Relaxed structures from a DFT study of these cases:
- an N vacancy with added O near the interface of Si2N2O on Si(001)
- an N vacancy near the interface of Si2N2O on Si(001)

They can include metastable forms and reference structures, such as a clean host or a free molecule. Learned potentials proposed many of the starting structures, and made any amorphous part.

A periodic cell (H8N49O26Si161, charge -1), relaxed in r2SCAN:
244
Lattice="11.5491 0 0 0 11.5491 0 -0.0578 0.2343 28.0609" pbc="T T T"
O 7.357 7.47 0.109
N 11.338 0.227 0.155
N 3.51 3.357 0.355
Si 9.505 3.899 0.718
Si 6.536 11.488 0.66
Si 5.878 7.661 0.835
Si 1.389 0.354 0.886
Si 5.111 3.713 0.92
Si 1.391 7.805 0.875
Si 9.713 0.099 0.981
Si 10.495 7.815 0.981
Si 2.082 4.039 1.141
Si 1.904 9.83 2.04
Si 5.813 1.818 2.103
Si 9.629 5.875 2.067
Si 5.962 9.657 2.095
Si 5.574 5.736 2.166
Si 9.766 9.677 2.25
Si 9.531 2.061 2.257
Si 1.927 6.008 2.345
Si 1.673 2.103 2.413
Si 7.641 5.832 3.432
Si 3.9 9.77 3.38
Si 3.808 1.929 3.489
Si 7.623 1.995 3.594
Si 11.479 5.793 3.59
Si 7.789 9.627 3.567
Si 0.096 9.761 3.62
Si 3.823 5.942 3.683
Si 11.364 2.056 3.751
Si 3.827 0.056 4.89
Si 3.831 3.897 4.873
Si 7.665 3.954 4.895
Si 7.679 7.714 4.914
Si 11.532 7.777 4.922
Si 3.862 7.907 4.915
Si 7.695 11.588 4.918
Si 11.51 0.086 5.021
Si 11.475 3.968 5.055
Si 1.925 0.08 6.305
Si 5.752 0.068 6.265
Si 9.575 0.055 6.347
Si 1.927 3.909 6.282
Si 5.74 3.954 6.26
Si 9.535 3.956 6.349
Si 1.923 7.796 6.279
Si 5.76 7.814 6.303
Si 9.6 7.76 6.305
Si 5.753 2.018 7.617
Si 1.937 5.843 7.628
Si 1.919 2.006 7.661
Si 9.573 2.007 7.679
Si 5.724 5.862 7.653
Si 9.577 5.86 7.715
Si 1.895 9.706 7.669
Si 5.75 9.729 7.676
Si 9.571 9.682 7.7
Si 3.841 2.029 9.01
Si 7.644 2.011 9.028
Si 11.528 2.007 9.009
Si 0.011 5.818 9.005
Si 3.815 5.832 9.043
Si 3.82 9.722 9.044
Si 11.528 9.697 9.039
Si 7.631 5.866 9.055
Si 7.645 9.724 9.067
Si -0.02 0.099 10.383
Si 3.825 0.134 10.392
Si 7.636 0.113 10.423
Si -0.005 3.907 10.41
Si 3.802 3.909 10.437
Si 7.63 3.919 10.413
Si 0.016 7.738 10.359
Si 3.817 7.769 10.373
Si 7.63 7.793 10.413
Si 9.596 0.107 11.725
Si 9.585 3.909 11.732
Si 9.624 7.754 11.672
Si 5.71 0.131 11.808
Si 1.905 0.177 11.761
Si 1.885 3.887 11.849
Si 5.715 3.872 11.815
Si 1.921 7.778 11.759
Si 5.697 7.759 11.777
Si 9.658 9.684 12.993
Si 1.928 9.775 13.03
Si 9.607 2.005 13.128
Si 5.733 5.808 13.135
Si 9.578 5.851 13.054
Si 5.649 9.714 13.089
Si 1.926 5.862 13.152
Si 1.855 1.99 13.323
Si 5.651 2.003 13.295
Si 7.679 9.539 14.219
Si 11.481 5.954 14.408
Si 0.037 9.878 14.366
Si 7.705 1.931 14.503
Si 7.681 5.757 14.46
Si 3.732 9.784 14.521
Si 3.858 5.778 14.56
Si 11.414 2.035 14.666
Si 3.728 1.966 14.831
Si -0.023 7.976 15.647
Si 7.729 11.371 15.592
Si 7.618 7.721 15.724
Si 3.782 7.794 15.748
Si 7.816 3.868 15.891
Si 0.001 4.128 15.863
Si 11.437 11.579 16.017
Si 3.778 3.967 16.143
Si 3.999 11.52 16.192
Si 9.572 8.204 16.903
Si 6.016 10.602 16.935
Si 1.831 7.728 17.053
Si 5.683 8.121 17.067
Si 1.592 1.154 17.227
Si 5.9 3.61 17.215
Si 9.399 11.123 17.181
Si 9.726 4.391 17.315
Si 1.777 4.608 17.367
N 3.02 0.169 17.633
O 9.295 1.001 18.043
N 1.67 6.26 18.023
O 1.818 9.094 17.995
N 9.116 9.573 18.046
N 6.136 2.114 18.232
H 10.02 3.335 18.311
Si 9.773 6.549 18.447
O 5.343 7.209 18.429
N 6.293 4.623 18.63
Si 6.252 0.425 18.74
O 1.422 3.795 18.741
N 8.266 7.129 19.079
Si 3.421 0.27 19.317
Si 1.46 2.285 19.379
Si 5.482 5.91 19.411
Si 8.862 1.458 19.524
Si 6.595 3.187 19.505
Si 8.319 8.823 19.466
N 11.021 6.99 19.639
Si 1.634 9.385 19.576
N 4.957 11.2 19.645
N 3.169 1.964 19.741
Si 1.128 6.526 19.682
N 7.555 0.434 19.917
N 4.062 5.09 19.942
H 7.902 6.644 19.894
O 6.845 9.343 19.945
N 8.185 2.99 20.029
O 0.069 9.593 19.952
N 2.127 7.898 20.317
N 2.41 10.747 20.284
O 10.113 1.202 20.511
Si 3.972 3.296 20.501
O 5.554 2.963 20.748
Si 10.85 8.356 20.689
O 6.243 6.41 20.828
Si 5.562 9.996 20.761
N 1.331 5.386 20.889
N 9.242 8.764 20.933
N 0.712 2.565 21.001
Si 3.023 5.43 21.244
N 4.754 8.574 21.421
Si 7.527 0.292 21.624
Si 10.787 2.121 21.669
Si 8.346 3.235 21.74
N 3.029 3.802 21.809
Si 1.312 3.938 21.805
Si 3.096 8.109 21.752
O 9.941 3.522 21.896
Si 2.4 10.861 22.012
N 6.083 11.07 22.035
Si 5.923 7.42 22.091
H 7.514 4.35 22.176
O -0.021 8.175 22.156
N 8.765 10.949 22.357
O 3.64 0.201 22.472
N 8.021 1.725 22.542
N 3.113 6.573 22.505
Si 8.71 9.264 22.476
N 7.197 8.433 22.735
O 1.094 11.505 22.69
N 2.55 9.342 22.791
Si 5.1 0.31 23.156
N 10.744 1.421 23.267
Si 9.144 0.687 23.442
N 5.184 2.013 23.372
H 6.078 2.482 23.399
N 0.827 4.266 23.48
N 5.412 6.373 23.474
H 6.808 8.768 23.618
Si 11.122 8.057 23.717
Si 0.835 1.06 23.858
O 7.973 6.032 23.875
N 10.554 6.489 23.949
N 9.754 9.096 23.92
N 2.234 2.086 23.967
Si 3.804 5.964 23.988
Si 3.908 2.601 24.285
N 3.515 4.298 24.399
Si 11.349 5.112 24.472
Si 2.225 9.392 24.473
Si 6.55 5.939 24.615
Si 1.922 3.638 24.651
Si 9.233 5.928 24.836
N 0.951 8.219 24.752
H 1.831 10.724 24.82
N 5.293 11.356 24.777
N 8.512 11.524 24.924
N 9.906 4.345 25.04
H 5.132 10.405 25.081
O 6.563 4.435 25.221
Si 9.219 10 25.284
O 0.585 0.67 25.427
N 3.233 6.749 25.424
O 3.499 9.271 25.556
O 6.452 7.07 25.791
N 0.642 5.606 25.937
Si 1.538 7.021 25.86
Si 5.405 0.959 26.043
N 4.148 2.102 25.973
N 6.867 1.924 26.131
O 8.09 9.16 26.114
N 9.803 1.711 26.309
N 1.643 3.276 26.325
O 8.933 6.66 26.259
O 10.43 10.463 26.282
Si 8.262 0.955 26.37
Si 10.995 0.454 26.525
Si 9.781 3.406 26.451
Si 6.886 3.591 26.594
Si 7.713 7.677 26.615
Si 3.579 7.991 26.58
Si 2.954 2.463 27.137
Si 0.8 4.446 27.263
N 2.018 7.775 27.348
N 8.382 3.847 27.364
O 5.459 11.631 27.43
O 5.804 4.22 27.579
H 10.019 8.201 27.636
N 10.804 3.95 27.707
O 4.742 8.118 27.667
O 2.41 1.043 27.781
N 8.146 0.282 28.011

A periodic cell (H8N49O26Si161, net moment 1 μB), relaxed in r2SCAN:
244
Lattice="11.5491 0 0 0 11.5491 0 -0.0578 0.2343 28.0609" pbc="T T T"
O 7.358 7.468 0.111
N 11.338 0.227 0.158
N 3.51 3.356 0.356
Si 9.503 3.899 0.718
Si 6.537 11.486 0.662
Si 5.879 7.66 0.836
Si 1.389 0.352 0.889
Si 5.111 3.713 0.918
Si 1.391 7.804 0.877
Si 9.713 0.099 0.983
Si 10.495 7.816 0.979
Si 2.083 4.038 1.143
Si 1.905 9.829 2.04
Si 5.814 1.819 2.101
Si 9.63 5.876 2.065
Si 5.964 9.656 2.097
Si 5.575 5.736 2.165
Si 9.767 9.677 2.25
Si 9.532 2.062 2.257
Si 1.928 6.008 2.346
Si 1.674 2.103 2.414
Si 7.643 5.833 3.43
Si 3.902 9.771 3.379
Si 3.81 1.93 3.488
Si 7.624 1.997 3.593
Si 11.479 5.794 3.589
Si 7.791 9.627 3.567
Si 0.098 9.761 3.619
Si 3.825 5.943 3.683
Si 11.364 2.058 3.751
Si 7.698 0.04 4.915
Si 3.829 0.057 4.888
Si 3.833 3.899 4.871
Si 7.668 3.956 4.892
Si 7.682 7.714 4.913
Si 11.534 7.778 4.921
Si 3.865 7.909 4.913
Si 11.512 0.088 5.019
Si 11.476 3.97 5.053
Si 1.927 0.083 6.301
Si 5.755 0.07 6.262
Si 9.576 0.058 6.344
Si 1.929 3.913 6.279
Si 5.743 3.957 6.257
Si 9.537 3.96 6.347
Si 1.926 7.798 6.276
Si 5.764 7.817 6.3
Si 9.603 7.762 6.304
Si 5.757 2.021 7.612
Si 1.94 5.846 7.624
Si 5.729 5.866 7.649
Si 1.922 2.009 7.656
Si 9.575 2.01 7.674
Si 9.581 5.863 7.714
Si 1.898 9.71 7.664
Si 5.755 9.733 7.672
Si 9.573 9.686 7.698
Si -0.019 2.011 9.002
Si 3.844 2.033 9.003
Si 7.647 2.016 9.023
Si 0.016 5.822 9.002
Si 3.819 5.838 9.036
Si -0.018 9.701 9.032
Si 3.824 9.726 9.036
Si 7.634 5.873 9.053
Si 7.647 9.73 9.067
Si -0.016 0.103 10.374
Si 3.83 0.139 10.383
Si 7.642 0.121 10.421
Si -0.002 3.909 10.405
Si 3.807 3.913 10.428
Si 7.635 3.923 10.405
Si 0.016 7.743 10.352
Si 3.822 7.774 10.365
Si 7.631 7.801 10.414
Si 9.605 0.112 11.722
Si 1.91 0.177 11.748
Si 9.59 3.921 11.728
Si 1.925 7.782 11.746
Si 9.627 7.76 11.67
Si 5.712 0.133 11.803
Si 1.892 3.895 11.841
Si 5.72 3.889 11.805
Si 5.695 7.768 11.776
Si 9.655 9.691 12.993
Si 1.936 9.777 13.016
Si 9.612 2.013 13.12
Si 5.734 5.818 13.134
Si 1.924 5.87 13.14
Si 9.572 5.861 13.052
Si 5.648 9.722 13.091
Si 1.877 1.992 13.305
Si 5.688 2.016 13.277
Si 7.678 9.544 14.22
Si 11.481 5.971 14.394
Si 0.047 9.859 14.352
Si 7.721 1.944 14.51
Si 3.849 5.787 14.545
Si 7.679 5.768 14.463
Si 3.724 9.78 14.522
Si 11.432 2.07 14.64
Si 3.781 1.975 14.781
Si 7.702 11.379 15.587
Si 7.613 7.732 15.729
Si 3.777 7.792 15.75
Si -0.026 7.977 15.657
Si 7.821 3.881 15.894
Si -0.01 4.158 15.857
Si 11.371 11.601 15.957
Si 3.795 3.979 16.131
Si 3.956 11.534 16.179
Si 9.567 8.211 16.905
Si 5.982 10.623 16.932
Si 1.83 7.721 17.057
Si 5.674 8.127 17.07
Si 5.91 3.618 17.219
Si 9.361 11.133 17.186
Si 9.723 4.401 17.32
Si 1.777 4.609 17.358
Si 1.394 0.903 17.469
N 2.968 0.171 17.645
O 9.299 1.012 18.043
N 1.671 6.246 18.023
O 1.821 9.087 18.001
N 9.112 9.583 18.046
N 6.138 2.122 18.231
H 10.033 3.341 18.307
O 5.339 7.213 18.431
Si 9.773 6.556 18.451
N 6.299 4.629 18.631
Si 6.256 0.432 18.742
O 1.416 3.729 18.689
N 8.266 7.135 19.078
Si 3.429 0.264 19.342
Si 1.476 2.285 19.439
Si 5.485 5.914 19.415
Si 8.864 1.464 19.529
Si 6.603 3.193 19.507
Si 8.319 8.828 19.472
N 11.023 6.991 19.638
Si 1.638 9.372 19.586
N 4.962 11.197 19.64
Si 1.126 6.52 19.686
N 3.175 1.959 19.752
N 7.559 0.436 19.914
N 4.067 5.084 19.941
H 7.9 6.651 19.894
O 6.843 9.348 19.938
N 8.192 2.995 20.029
O 0.073 9.59 19.954
N 2.131 7.885 20.319
N 2.412 10.739 20.289
O 10.127 1.204 20.5
Si 3.985 3.299 20.512
O 5.563 2.959 20.748
Si 10.849 8.356 20.696
O 6.245 6.412 20.828
Si 5.565 9.992 20.769
N 1.334 5.362 20.869
N 9.243 8.766 20.935
N 0.715 2.558 21.013
Si 3.025 5.426 21.243
N 4.754 8.57 21.422
Si 7.53 0.293 21.626
Si 10.782 2.113 21.679
Si 8.351 3.239 21.745
N 3.031 3.798 21.81
Si 1.315 3.936 21.822
Si 3.098 8.103 21.759
O 9.949 3.52 21.892
Si 2.4 10.854 22.024
N 6.083 11.075 22.032
Si 5.924 7.417 22.098
H 7.52 4.356 22.176
O -0.02 8.17 22.158
N 8.767 10.949 22.355
O 3.643 0.197 22.465
N 8.027 1.726 22.538
N 3.109 6.564 22.504
Si 8.711 9.264 22.482
N 7.195 8.437 22.734
O 1.094 11.505 22.687
N 2.55 9.335 22.795
Si 5.1 0.311 23.159
N 10.745 1.416 23.271
Si 9.142 0.683 23.449
N 5.18 2.015 23.366
H 6.078 2.477 23.426
N 0.826 4.264 23.482
N 5.41 6.37 23.473
H 6.81 8.767 23.62
Si 11.121 8.054 23.722
Si 0.837 1.054 23.865
O 7.971 6.032 23.872
N 10.552 6.487 23.948
N 9.755 9.096 23.92
N 2.233 2.085 23.965
Si 3.803 5.96 23.993
Si 3.908 2.598 24.291
N 3.513 4.294 24.399
Si 11.346 5.111 24.476
Si 2.224 9.387 24.48
Si 6.549 5.936 24.617
Si 1.92 3.636 24.658
Si 9.23 5.924 24.835
N 0.95 8.216 24.755
H 1.831 10.723 24.815
N 5.293 11.355 24.776
N 8.508 11.52 24.924
N 9.904 4.342 25.038
H 5.133 10.403 25.078
O 6.563 4.43 25.217
Si 9.218 9.997 25.288
O 0.587 0.665 25.431
N 3.234 6.748 25.423
O 3.498 9.27 25.558
O 6.45 7.067 25.791
N 0.645 5.601 25.935
Si 1.538 7.017 25.864
Si 5.405 0.955 26.047
N 4.147 2.098 25.974
N 6.866 1.921 26.129
O 8.089 9.155 26.112
N 9.802 1.708 26.305
N 1.642 3.271 26.328
O 8.93 6.655 26.258
O 10.429 10.462 26.282
Si 8.261 0.954 26.373
Si 10.994 0.452 26.529
Si 9.779 3.403 26.451
Si 6.884 3.588 26.594
Si 7.712 7.673 26.616
Si 3.58 7.99 26.583
Si 2.954 2.459 27.142
Si 0.799 4.442 27.266
N 2.019 7.772 27.349
N 8.38 3.844 27.363
O 5.459 11.627 27.432
O 5.801 4.221 27.575
H 10.019 8.199 27.634
N 10.802 3.948 27.706
O 4.744 8.12 27.667
O 2.412 1.04 27.783
N 8.146 0.282 28.012

A periodic cell (H8N49O26Si161, net moment 1 μB), relaxed in r2SCAN:
244
Lattice="11.5491 0 0 0 11.5491 0 -0.0578 0.2343 28.0609" pbc="T T T"
O 7.356 7.485 0.101
N 11.324 0.232 0.173
N 3.5 3.338 0.369
Si 9.491 3.91 0.725
Si 6.537 11.487 0.677
Si 1.38 0.336 0.895
Si 5.102 3.703 0.926
Si 5.891 7.634 0.863
Si 1.366 7.773 0.909
Si 9.698 0.096 0.986
Si 10.479 7.803 0.99
Si 2.074 4.025 1.151
Si 1.898 9.809 2.039
Si 5.816 1.811 2.107
Si 9.623 5.867 2.081
Si 5.961 9.643 2.098
Si 5.587 5.712 2.185
Si 9.755 9.669 2.248
Si 9.524 2.058 2.252
Si 1.671 2.085 2.416
Si 1.923 5.984 2.368
Si 7.644 5.808 3.446
Si 3.897 9.75 3.376
Si 3.807 1.91 3.485
Si 7.624 1.982 3.594
Si 11.474 5.769 3.598
Si 7.785 9.609 3.567
Si 0.092 9.74 3.613
Si 11.357 2.034 3.743
Si 3.827 5.923 3.69
Si 3.833 3.873 4.868
Si 7.67 3.929 4.897
Si 7.681 7.695 4.912
Si 11.533 7.758 4.915
Si 3.865 7.889 4.914
Si 3.826 11.584 4.881
Si 7.697 11.57 4.909
Si 11.51 0.064 5.009
Si 11.474 3.939 5.048
Si 5.742 3.924 6.25
Si 1.924 0.057 6.292
Si 1.927 3.882 6.269
Si 9.54 3.923 6.338
Si 9.604 7.736 6.294
Si 1.923 7.773 6.27
Si 5.766 7.789 6.297
Si 5.753 11.593 6.25
Si 9.578 11.578 6.33
Si 1.92 1.98 7.647
Si 5.757 1.989 7.601
Si 1.937 5.814 7.611
Si 5.734 5.829 7.636
Si 9.581 1.976 7.659
Si 9.585 5.828 7.689
Si 1.897 9.684 7.654
Si 5.759 9.708 7.66
Si 9.575 9.659 7.682
Si 3.844 2.003 8.989
Si 7.654 1.972 8.999
Si 11.528 1.981 8.993
Si 0.009 5.785 8.982
Si 3.821 5.802 9.013
Si 7.649 5.818 9.026
Si 3.827 9.695 9.018
Si 7.655 9.697 9.047
Si 11.528 9.671 9.019
Si 0.003 7.704 10.325
Si 3.824 7.736 10.334
Si 3.834 0.105 10.362
Si 7.657 0.087 10.402
Si -0.006 3.879 10.393
Si 3.814 3.884 10.409
Si 7.659 3.868 10.384
Si 7.642 7.748 10.363
Si -0.02 11.622 10.361
Si 9.612 7.705 11.641
Si 1.911 0.143 11.721
Si 9.598 3.856 11.738
Si 1.916 7.733 11.698
Si 5.718 7.7 11.713
Si 9.61 11.62 11.723
Si 5.743 3.847 11.764
Si 1.893 3.884 11.812
Si 5.725 11.645 11.768
Si 9.556 5.814 13.031
Si 9.634 9.629 12.965
Si 1.908 9.72 12.954
Si 5.685 9.651 12.999
Si 5.756 5.769 13.09
Si 1.923 5.851 13.126
Si 5.725 1.985 13.235
Si 9.642 1.95 13.159
Si 1.887 1.977 13.254
Si 7.666 9.528 14.209
Si 0.02 9.807 14.302
Si 11.469 5.943 14.367
Si 3.757 9.681 14.361
Si 7.728 1.924 14.522
Si 3.872 5.761 14.497
Si 7.672 5.753 14.458
Si 3.802 1.965 14.685
Si 11.497 2.004 14.665
Si 11.461 7.944 15.637
Si 7.662 11.357 15.595
Si 7.583 7.728 15.724
Si 3.82 7.759 15.705
Si -0.03 4.131 15.822
Si 7.809 3.875 15.902
Si 3.805 11.447 15.917
Si 11.44 11.487 15.958
Si 3.803 3.958 16.076
Si 1.816 7.289 16.737
Si 9.526 8.212 16.905
Si 5.852 10.694 16.907
Si 5.657 8.182 17.073
Si 5.888 3.664 17.229
Si 9.365 11.116 17.173
Si 9.726 4.401 17.312
Si 1.768 4.501 17.295
Si 1.842 11.261 17.295
O 9.297 1.002 18.014
N 1.659 6.106 18.031
N 9.094 9.583 18.051
O 1.958 9.775 18.092
N 6.085 2.201 18.279
H 10.064 3.341 18.284
O 5.327 7.282 18.444
O 1.43 3.469 18.525
Si 9.766 6.573 18.454
N 1.946 0.758 18.647
N 6.306 4.702 18.62
Si 6.166 0.506 18.734
N 8.267 7.148 19.107
Si 5.511 5.989 19.428
Si 8.865 1.474 19.494
Si 1.736 2.241 19.5
Si 6.65 3.28 19.51
Si 8.302 8.847 19.481
Si 1.126 6.548 19.649
N 11.036 7.052 19.612
N 4.861 11.233 19.614
Si 3.33 0.387 19.74
Si 1.667 9.524 19.685
N 7.51 0.492 19.882
H 7.934 6.671 19.94
O 6.824 9.401 19.934
N 3.389 2.084 20.033
N 8.25 3.032 19.974
N 4.117 5.155 20.01
O 0.078 9.656 19.975
N 2.129 7.948 20.263
O 10.143 1.203 20.455
N 2.516 10.676 20.63
Si 4.139 3.446 20.704
Si 10.86 8.403 20.697
N 1.342 5.345 20.801
O 6.278 6.488 20.837
Si 5.522 10.029 20.753
O 5.734 3.156 20.864
N 9.243 8.798 20.938
N 0.819 2.519 21
Si 3.004 5.501 21.246
N 4.734 8.611 21.43
Si 7.5 0.352 21.597
Si 10.846 2.1 21.619
Si 8.429 3.284 21.692
O 10.039 3.524 21.806
Si 1.349 3.943 21.82
Si 3.078 8.159 21.779
N 3.067 3.921 21.904
N 6.031 11.153 21.995
H 7.685 4.455 22.132
Si 5.912 7.468 22.109
O -0.01 8.203 22.166
Si 2.42 10.807 22.302
N 8.724 10.994 22.336
N 8.04 1.786 22.497
N 3.056 6.621 22.508
Si 8.696 9.309 22.476
N 7.174 8.497 22.741
O 3.614 0.194 22.758
O 1.069 11.449 22.857
N 2.583 9.273 22.973
Si 5.141 0.341 23.231
N 10.748 1.447 23.236
Si 9.139 0.73 23.417
N 5.173 2.054 23.389
H 6.051 2.553 23.43
N 0.814 4.294 23.462
N 5.378 6.404 23.465
H 6.79 8.846 23.621
Si 11.105 8.083 23.731
Si 0.812 1.11 23.906
O 7.94 6.074 23.86
N 10.529 6.511 23.935
N 9.745 9.139 23.906
N 2.201 2.148 23.97
Si 3.77 5.998 23.988
Si 3.877 2.625 24.309
Si 11.315 5.122 24.446
N 3.502 4.337 24.456
Si 6.521 5.977 24.613
Si 2.198 9.366 24.634
Si 1.897 3.699 24.686
Si 9.203 5.953 24.818
N 0.881 8.226 24.836
N 5.417 11.366 24.824
H 1.783 10.701 24.944
N 8.52 11.573 24.906
N 9.869 4.365 25.021
H 5.219 10.42 25.125
O 6.551 4.476 25.227
Si 9.212 10.042 25.277
N 3.201 6.802 25.409
O 0.573 0.732 25.468
O 3.464 9.31 25.726
O 6.43 7.121 25.777
N 0.654 5.559 25.9
Si 1.507 7.002 25.881
N 4.125 2.086 25.976
Si 5.413 0.981 26.08
N 6.859 1.96 26.149
O 8.083 9.196 26.103
O 8.911 6.69 26.239
N 9.788 1.746 26.326
N 1.632 3.262 26.347
O 10.418 10.498 26.279
Si 8.253 0.985 26.371
Si 9.756 3.442 26.449
Si 10.976 0.487 26.548
Si 6.872 3.629 26.601
Si 7.699 7.713 26.603
Si 3.551 7.962 26.648
Si 2.939 2.443 27.153
Si 0.79 4.435 27.273
N 8.364 3.89 27.369
N 1.99 7.697 27.391
O 5.439 11.661 27.467
O 5.774 4.24 27.579
H 10.022 8.178 27.637
N 10.783 3.983 27.703
O 4.716 8.036 27.73
O 2.402 1.021 27.789
N 8.138 0.287 28.005

A periodic cell (H8N49O26Si161, charge +1), relaxed in r2SCAN:
244
Lattice="11.5491 0 0 0 11.5491 0 -0.0578 0.2343 28.0609" pbc="T T T"
O 7.358 7.465 0.111
N 11.337 0.228 0.161
N 3.509 3.355 0.357
Si 9.5 3.9 0.718
Si 6.536 11.485 0.664
Si 5.88 7.659 0.839
Si 1.389 0.351 0.892
Si 5.112 3.714 0.917
Si 1.39 7.805 0.879
Si 9.712 0.1 0.988
Si 10.495 7.816 0.979
Si 2.083 4.039 1.145
Si 1.906 9.829 2.042
Si 5.815 1.821 2.099
Si 9.63 5.878 2.065
Si 5.965 9.656 2.098
Si 5.576 5.736 2.166
Si 9.532 2.065 2.257
Si 1.929 6.01 2.347
Si 9.768 9.676 2.251
Si 1.674 2.103 2.416
Si 7.644 5.835 3.429
Si 3.904 9.773 3.379
Si 3.812 1.933 3.487
Si 7.625 1.999 3.591
Si 11.479 5.797 3.589
Si 7.793 9.629 3.567
Si 0.099 9.763 3.619
Si 3.827 5.946 3.683
Si 11.363 2.061 3.751
Si 7.7 0.043 4.912
Si 3.832 0.061 4.886
Si 3.836 3.902 4.871
Si 7.67 3.959 4.89
Si 7.685 7.716 4.912
Si 11.537 7.781 4.92
Si 3.869 7.911 4.913
Si 11.514 0.091 5.017
Si 11.478 3.973 5.053
Si 1.93 0.087 6.297
Si 5.759 0.076 6.258
Si 9.579 0.062 6.34
Si 1.931 3.917 6.276
Si 5.747 3.962 6.255
Si 9.538 3.964 6.345
Si 1.929 7.802 6.274
Si 5.77 7.821 6.3
Si 9.606 7.766 6.303
Si 5.762 2.026 7.609
Si 1.944 5.85 7.621
Si 5.737 5.869 7.649
Si 1.925 2.014 7.652
Si 9.579 2.014 7.671
Si 9.585 5.867 7.712
Si 1.902 9.715 7.659
Si 5.761 9.74 7.669
Si 9.576 9.692 7.695
Si -0.015 2.017 8.997
Si 3.849 2.04 8.997
Si 7.652 2.021 9.021
Si 0.02 5.826 8.999
Si 3.825 5.844 9.03
Si -0.014 9.707 9.026
Si 3.829 9.733 9.029
Si 7.642 5.877 9.056
Si 7.652 9.738 9.064
Si 0.018 7.75 10.346
Si -0.011 0.11 10.368
Si 3.838 0.145 10.375
Si 7.649 0.129 10.422
Si 0.005 3.913 10.4
Si 3.817 3.92 10.42
Si 7.646 3.924 10.408
Si 3.829 7.782 10.356
Si 7.633 7.811 10.411
Si 9.617 0.117 11.723
Si 1.917 0.183 11.738
Si 9.603 3.925 11.734
Si 1.93 7.788 11.732
Si 9.63 7.769 11.663
Si 5.716 0.137 11.8
Si 1.902 3.907 11.829
Si 5.727 3.898 11.8
Si 5.696 7.774 11.772
Si 9.568 5.873 13.046
Si 9.656 9.697 12.993
Si 1.945 9.783 13.001
Si 9.621 2.012 13.132
Si 5.737 5.826 13.13
Si 1.928 5.881 13.127
Si 5.652 9.728 13.089
Si 1.902 2.003 13.288
Si 5.708 2.023 13.267
Si 7.679 9.544 14.22
Si 0.061 9.856 14.341
Si 11.481 6.004 14.371
Si 7.729 1.953 14.519
Si 3.848 5.793 14.532
Si 7.679 5.776 14.463
Si 3.721 9.768 14.516
Si 11.468 2.124 14.632
Si 3.803 1.986 14.764
Si 7.687 11.382 15.582
Si 7.61 7.737 15.733
Si -0.027 7.989 15.666
Si -0.021 4.21 15.844
Si 3.775 7.786 15.754
Si 7.822 3.891 15.895
Si 11.345 11.624 15.921
Si 3.807 3.989 16.123
Si 3.932 11.537 16.154
Si 9.562 8.215 16.909
Si 5.963 10.63 16.933
Si 1.828 7.71 17.061
Si 5.669 8.127 17.075
Si 5.915 3.624 17.221
Si 9.333 11.138 17.199
Si 9.719 4.411 17.322
Si 1.777 4.606 17.334
N 2.908 0.204 17.646
Si 1.268 0.642 17.655
O 9.303 1.018 18.047
N 1.667 6.227 18.029
O 1.827 9.086 18.008
N 9.11 9.59 18.05
N 6.136 2.124 18.231
H 10.047 3.344 18.294
O 5.334 7.212 18.433
Si 9.771 6.56 18.456
O 1.391 3.607 18.58
N 6.304 4.632 18.632
Si 6.259 0.438 18.742
N 8.264 7.139 19.08
Si 3.437 0.272 19.372
Si 5.488 5.914 19.419
Si 8.864 1.469 19.536
Si 1.48 2.269 19.49
Si 6.609 3.196 19.507
Si 8.318 8.83 19.479
N 11.023 6.991 19.641
Si 1.643 9.35 19.6
N 4.96 11.19 19.631
Si 1.12 6.51 19.689
N 3.177 1.957 19.763
N 7.559 0.439 19.912
N 4.072 5.074 19.941
H 7.897 6.654 19.895
O 6.84 9.35 19.933
N 8.198 3 20.028
O 0.078 9.585 19.952
N 2.134 7.869 20.323
N 2.401 10.742 20.286
O 10.137 1.204 20.492
Si 3.998 3.301 20.526
O 5.571 2.95 20.747
Si 10.846 8.355 20.703
N 1.34 5.323 20.838
O 6.246 6.411 20.829
Si 5.566 9.984 20.776
N 9.243 8.77 20.937
N 0.717 2.548 21.028
Si 3.025 5.418 21.24
N 4.752 8.564 21.421
Si 7.527 0.294 21.628
Si 10.774 2.106 21.692
Si 8.352 3.244 21.749
N 3.036 3.792 21.815
Si 1.321 3.927 21.841
Si 3.1 8.093 21.769
O 9.953 3.52 21.887
Si 2.395 10.85 22.035
N 6.076 11.08 22.025
Si 5.925 7.411 22.104
H 7.523 4.364 22.174
O -0.018 8.17 22.16
N 8.764 10.951 22.355
O 3.641 0.197 22.45
N 8.029 1.728 22.535
N 3.098 6.553 22.503
Si 8.709 9.266 22.489
N 7.192 8.439 22.732
O 1.088 11.505 22.686
N 2.549 9.33 22.795
Si 5.095 0.313 23.16
N 10.741 1.411 23.276
N 5.172 2.017 23.361
H 6.071 2.471 23.45
Si 9.137 0.68 23.457
N 0.824 4.264 23.484
N 5.405 6.366 23.472
H 6.814 8.756 23.628
Si 11.119 8.055 23.728
Si 0.834 1.051 23.874
O 7.967 6.032 23.868
N 10.55 6.487 23.947
N 9.753 9.098 23.921
N 2.225 2.086 23.963
Si 3.8 5.955 23.999
Si 3.903 2.594 24.298
N 3.508 4.291 24.402
Si 11.343 5.112 24.478
Si 2.224 9.386 24.487
Si 6.547 5.932 24.618
Si 1.915 3.636 24.669
Si 9.226 5.923 24.833
N 0.948 8.218 24.758
H 1.841 10.729 24.804
N 5.289 11.354 24.773
N 8.502 11.518 24.926
N 9.901 4.341 25.034
H 5.145 10.399 25.073
O 6.561 4.425 25.212
Si 9.214 9.997 25.294
O 0.586 0.657 25.434
N 3.233 6.752 25.42
O 3.497 9.271 25.562
O 6.447 7.065 25.789
N 0.652 5.594 25.93
Si 1.538 7.016 25.867
N 4.143 2.092 25.975
Si 5.403 0.951 26.051
N 6.862 1.919 26.127
O 8.082 9.152 26.108
N 9.801 1.707 26.301
N 1.638 3.263 26.333
O 8.927 6.654 26.255
O 10.424 10.462 26.285
Si 8.259 0.955 26.378
Si 10.992 0.451 26.535
Si 9.776 3.402 26.45
Si 6.881 3.587 26.593
Si 7.708 7.67 26.617
Si 3.58 7.989 26.587
Si 2.953 2.454 27.148
Si 0.797 4.439 27.271
N 8.377 3.843 27.361
N 2.019 7.768 27.351
O 5.46 11.621 27.432
O 5.796 4.222 27.57
H 10.018 8.198 27.633
N 10.799 3.951 27.703
O 4.745 8.117 27.668
O 2.413 1.035 27.787
N 8.146 0.283 28.014
